Computed values

vdW-DF2 run on SiMe3(OEt) adsorbed on TiN(111), with a full layer of O in the places of the next N, coverage 1.08 per nm², intact (remark: an idealized termination; a bond of the surface opens) finished: min. d(O–Ti), adsorbate O to surface Ti = 2.06 Å
r2SCAN+rVV10 run on acetic acid adsorbed on bare anatase TiO2(101), molecular adsorption, coverage 0.86 nm⁻² finished: min. d(O–Ti), adsorbate O to surface Ti = 2.09 Å, shortest H-bond length, O-H···O, measured from the adsorbate's H to the acceptor O = 1.56 Å, largest adsorption-induced change in C-O bond length = -0.059 Å, largest adsorption-induced change in O-H bond length = 0.049 Å, largest C-C bond length change, adsorbed minus free molecule = -0.008 Å